Computed values

GAM predicts that the (010) face of Cs₂Pb₂STe₂ in C2/m (thickness t = 5.2 Å) (remark: doubtful: it includes the strain energy of another functional's geometry) has a surface formation energy of 0.13 J/m2.
r2SCAN meta-GGA predicts that the (100) face of KNa₂VO₄ in I4̄2m (thickness t = 11.5 Å) has a surface formation energy of 0.54 J/m2.
r2SCAN meta-GGA gives the (0001) surface of WCuAl in P3112 (4.2 Å film) a surface formation energy of 1.78 J/m2.
r2SCAN meta-GGA predicts that the (100) face of Cd₂SeTe in P4/nmm (thickness t = 4.2 Å) has a surface formation energy of 0.30 J/m2.